First-principles data

compound; symmetry; case; functional; remark; result
baddeleyite-type hafnia; -; Lu dopant on a Hf site neighboring a Cu interstitial, charge -1, spin 1/2, about C1 symmetry, nucleus: Hf with 7 O at 2.08 to 2.30 Å and 1 Cu at 2.59 Å, 2.59 Å from the atom with the most spin; HSE06; "hardly checked against measurements for such a metal; this charge is never the stable one; the orbital term is left out, and may be large; the isotropic part lacks core polarization"; "principal ¹⁷⁷Hf hyperfine value (smallest in size) 21.7 MHz; principal ¹⁷⁷Hf hyperfine value (middle in size) 25.6 MHz; principal ¹⁷⁷Hf hyperfine value (largest in size) 49.3 MHz"
bare Al(111) surface; -; "O atom (bonded to C and Si; O-C 1.47 Å, O-Si 1.66 Å) of intact adsorbed Si(OEt)4, θ = 0.91 nm⁻²"; r²SCAN+rVV10; -; height above the adsorbate-free surface's top heavy atom 2.5 Å
amorphous GaZnO_x (Ga/Zn = 1/2); -; "O atom (bonded to 1 Ga and 2 Zn; 3.60 Å from the defect) at interstitial H (charge +1; as a hydroxyl; nearest metals Zn at 2.4 Å, Zn at 2.5 Å, Ga at 2.6 Å, Zn at 2.7 Å and Ga at 3.4 Å)"; LAK on r²SCAN geometries; "such values missed their lab check; a learned potential made the glass; includes a lasting rearrangement of the glass"; quadrupole coupling C_Q of ¹⁷O 3.51 MHz
HfZrO4; Pc; F on O's site next to interstitial H, on the O site with 1 Hf + 2 Zr neighbours at a mean 2.11 Å, net spin 0 μB at charge +2 and 1 μB at charge +1; r²SCAN; "one charge is never the lowest (negative U); the pair isn't bound at some charges; such values missed their lab check"; "relaxation energy (charge +2, from the geometry of charge +1) 0.80 eV; Huang Rhys factor (charge +2, from the geometry of charge +1) 17; effective phonon energy (charge +2, along the +2/+1 configuration coordinate) 39 meV; effective phonon energy (charge +1, along the +2/+1 configuration coordinate) 26 meV"
hydroxylated α-Al₂O₃(0001) (15.3 bridging OH/nm²); -; "band of the antisymmetric C-H stretch of CH3 bonded to Si (the lower in wavenumber of 2 such; 2 modes per cell) at the reacting site after the step O-H* + O-SiMe2(NMe2)* → (O)2SiMe2* + HNMe2 (earlier: SiMe2(NMe2)2 binds at O-H and loses NMe2 as HNMe2), 1.4 nm² per periodic cell"; PBEsol; the product may have lower forms; mean length of the stretching bonds 1.105 Å
Co(acac)2 adsorbed on Al/Co-terminated CoAl(110) precovered with 5.0 CH3 per nm²; -; 1.6 nm² cell, acac: acetylacetonate; RPBE//rev-vdW-DF2; "the same calculation in rev-vdW-DF2 missed its lab check on clean surfaces; the program warned about an electronic state; it binds differently on the clean surface"; change in adsorption energy from the clean surface (positive if weaker) 0.20 eV
tetragonal copper dialuminide; I4/mcm, #140; randomly distributed substitutional Sb on Al sites, c = 11.9/100 per lattice site, or 18% relative to Al sites only; r²SCAN on PBEsol geometries; not fully relaxed; "rough share of the projected density of states at the Fermi level (on Cu) 49 %; rough share of the projected density of states at the Fermi level (on Al) 34 %; rough share of the projected density of states at the Fermi level (on Sb) 17 %"
tetragonal TaTiN₂; I4₁/amd, #141; V_Ti–H complex; PBEsol on rescaled r²SCAN geometries; "not checked against measurements; the real crystal is probably full of vacancies, unlike this ideal one"; "log10 of the vacancies per host atom needed to trap half of the H (100 °C) -19.0; log10 of the vacancies per host atom needed to trap half of the H (400 °C) -10.7; log10 of the vacancies per host atom needed to trap half of the H (800 °C) -6.8"
Br_S-doped HfS₂ (P-3m1) at 5.56% site fraction, 1.7×10²¹ Br/cm³; -; layered bulk crystal, periodic neutral dopants, pristine r2SCAN+rVV10 cell, no SOC; HSE06 on r²SCAN+rVV10 geometries; not checked against measurements; "band velocity relative to the undoped band's (corrected for the array's band folding, at the Fermi surface) 0.97; spectral weight kept by the unfolded band (at the Fermi surface) 95 %; share of the band on Br (at the Fermi surface) 0.8 %; share of the band on the replaced atom before doping (at the Fermi surface) 1.4 %"
regular N atom (as a self-trapping site) near the interface of SiO2 on Si3N4; -; z = 3.1 Å into a-Si₃N₄ (z = 0 at interface 1), bonding neighbors: 3 Si; TASK; "one site in one model; the same calculation in HSE06 missed its lab check"; effective correlation energy U (charge -1) 0.85 eV
reaction Ru(cymene)(tmm)* + O* → Ru(cyclo[C(C(CH3)2)CHCHC(CH3)CHCH])(tmm)* + OH* on Ru(0001) precovered with 5.0 O per nm²; -; 1.59 nm² cell, cymene: p-cymene, tmm: trimethylenemethane; rev-vdW-DF2; -; "C-H distance in the transition state (breaking bond) 1.56 Å; H-O distance in the transition state (forming bond) 1.08 Å; magnitude of the transition state's imaginary frequency (rigid slab) 207 cm-1; net Bader charge on the adsorbate in the transition state -0.18 e; zero-point correction to the forward barrier -0.13 eV"
cubic Al₃InAs₄; P4̄3m, #215; Ca dopant on an Al site, atomically ordered alloy; r²SCAN; -; Bader charge of the Ca atom (defect charge -1) 1.41 e
wurtzite aluminum nitride; -; Pd dopant on an Al site, charge -2, spin 1/2, about Cs symmetry, nucleus: Al with 4 N at 1.81 to 1.91 Å, 3.2 Å from the atom with the most spin; r²SCAN on HSE06 geometries; -; "quadrupole coupling eQVzz/h of ²⁷Al -6.20 MHz; net spin on the atom (in its Voronoi cell) 0.002 electrons"
polar Pca2₁ orthorhombic Hf₀.₅Zr₀.₅O₂; -; (101)-oriented film at -3% epitaxial strain, biaxial, one Hf₁₆Zr₁₆O₆₄ special quasirandom structure, uniform switching in which polar layers become spacers and vice versa; PBEsol; "the same calculation in r2SCAN+rVV10 missed its lab check; probably an upper bound; real films switch at far lower fields"; "intrinsic coercive field from the path's steepest slope (forward) 16.7 MV/cm; intrinsic coercive field from the path's steepest slope (backward) 13.2 MV/cm"
wurtzite indium nitride; P6₃mc, #186; Cd dopant on an In site; DD-RSH-CAM; "a charge may not be stable; a further charge may be stable; this method missed its lab check"; lowest stable charge -1 e
monoclinic IGZO; P2/m, #10; Ga-on-Zn antisite defect neighboring a Zn-on-Ga antisite defect, no cation disorder, net spin moment 1 μB in charge state +1 and 0 μB in charge state 0, charge state +1 being a metastable configuration; HISS; "from an extrapolated curve; such values missed their lab check"; "relaxation energy (charge +1, from the geometry of charge 0) 1.08 eV; Huang Rhys factor (charge +1, from the geometry of charge 0) 35"
hexagonal vanadium aluminum carbide; P6₃/mmc, #194; Ti dopant on an Al site; r²SCAN; -; "magnetic moment of Ti 0 μB; relaxation volume 2.4 Å³; shortest Ti-V distance 2.74 Å; shortest Ti-Al distance 2.87 Å"
gas-phase protolysis TiCpCl3 + HBr → TiCpBrCl2 + HCl; -; -; transition-state theory with Eckart tunneling on ωB97M-V//ωB97X-D3(BJ); this method missed its lab check on rates; "log10 of the rate constant in cm³ molecule⁻¹ s⁻¹ (100 °C, high-pressure limit) -23.1; log10 of the rate constant in cm³ molecule⁻¹ s⁻¹ (200 °C, high-pressure limit) -21.3; log10 of the rate constant in cm³ molecule⁻¹ s⁻¹ (300 °C, high-pressure limit) -20.0; log10 of the rate constant in cm³ molecule⁻¹ s⁻¹ (400 °C, high-pressure limit) -19.1"
hexagonal tantalum nitride; P6̄2m, #189; vacancy-mediated migration of K, substitutional on the Ta site, paired with a Ta vacancy, chemical potentials limited by the elemental phases or spontaneous vacancy formation, competing compounds neglected; r²SCAN; "this method missed its lab check; may not be converged with the cell's size; diffusion in real samples may be far faster"; "activation energy of diffusion with equilibrium vacancies (Ta-rich) 6.99 eV; activation energy of diffusion with equilibrium vacancies (N-rich) 4.30 eV"
the reaction Al(CH3)ClI* → AlClI* + CH3* on Al/Cu-terminated η2-CuAl(001) (axes b < c < a); -; -; harmonic transition-state theory on optB88-vdW//rev-vdW-DF2; "the same calculation in rev-vdW-DF2 missed its lab check on barriers; no saddle was found on the path"; "log10 of the forward rate constant in s⁻¹ (200 °C) 7.7; log10 of the forward rate constant in s⁻¹ (300 °C) 8.8; log10 of the forward rate constant in s⁻¹ (400 °C) 9.6; log10 of the backward rate constant in s⁻¹ (300 °C, per site at unit coverages) 10.3; log10 of the reaction probability per collision from the gas (300 °C) 0.0"
O_i near the Al₂SiO₅/GaN(0001) interface; -; 1.3 Å into the amorphous Al2SiO5 from interface 2, the N face, (000-1), of GaN against Al2SiO5, bonded to 2 Al + 1 Si at charge +2, bonded to 3 Al at charge -2, Fermi level at the VBM of GaN, against O2 molecules; HISS; "one site in one model; the defect moves or rebonds away from this site; not checked against measurements"; "formation energy (charge +2) -0.61 eV; formation energy (charge +1) -0.93 eV; formation energy (charge 0) -0.57 eV"
amorphous SiO2 with 4.1 F per nm²; -; etch step (*O)2SiF2 + F(g) → (*O)SiF3 + *O• (F• breaking the Si-O back bond, from the Si side), at a site where one Si atom starts bonded to F at 1.56, F at 1.58, O at 1.60, O at 1.61 Å, 1.45 nm² cell; transition-state theory on HSE06-D3(BJ)//r²SCAN+rVV10; "this method missed its lab check on barriers; one patch of a glass that a learned potential made; one site of one small amorphous model; semilocal DFT tends to lower or remove radicals' barriers; the surface is metastable, as it has a lower form"; "log10 of the rate of crossing the barrier in s⁻¹ (from the gas at 1 Torr, per free site, 25 °C) 3.5; log10 of the rate of crossing the barrier in s⁻¹ (from the gas at 1 Torr, per free site, 250 °C) 3.7; log10 of the rate of crossing the barrier in s⁻¹ (from the gas at 1 Torr, per free site, 600 °C) 3.8; log10 of the rate constant of crossing the barrier in s⁻¹ (from the adsorbed state, 25 °C) 9.1; log10 of the rate constant of crossing the barrier in s⁻¹ (from the adsorbed state, 250 °C) 10.4"
HfO₂:Gd (Pca2₁, 6.25% cation-site substitution, 1.56% of O sites vacant for charge balance); -; Hf₃₀Gd₂O₆₃ SQS (one configuration), (111) film strained biaxially by -1%, collective polarization reversal, o-t-o path; PBEsol; "the same calculation in r2SCAN+rVV10 missed its lab check; real films switch at far lower fields"; "intrinsic coercive field from the path's steepest slope (forward) 13.9 MV/cm; intrinsic coercive field from the path's steepest slope (backward) 11.1 MV/cm"
InMe3 adsorbed on fluorinated wurtzite ZnO(0001), with 5.6 bridging F per nm²; -; coverage 0.92 per nm², reacted: split into InC2H6 (on F) and CH3 (on Zn), 1 In-C bond opened; r²SCAN+rVV10; "not checked against measurements; the slab has an unscreened polarization field; other products may be lower"; reactive adsorption energy from the gas (negative if exothermic) -2.17 eV